First-principles data

elementary step Al(C2H5)I2* → Al(C2H5)I* + I* on the Al/Cu-terminated η2-CuAl(001) surface, with cell axes ordered b < c < a | harmonic transition-state theory on rev-vdW-DF2 (remark: this method missed its lab check on barriers) | decadic logarithm of the forward rate coefficient in s⁻¹ at 200 °C 9.6 | decadic logarithm of the forward rate coefficient in s⁻¹ at 300 °C 10.1 | decadic logarithm of the forward rate coefficient in s⁻¹ at 400 °C 10.4 | log10(k_rev/s⁻¹) at 300 °C, per site at unit coverages 10.4 | log10 of the fraction of gas-phase collisions with the surface that lead to reaction at 300 °C 0.0